Na3Ce2InS6 in C2/m
functional: r2SCAN shifted to the HSE06 gap
refractive index along c* at a wavelength of 589 nm: 2.10
index of refraction along b at a wavelength of 589 nm: 2.22
refractive index along the a axis at 589 nm: 2.22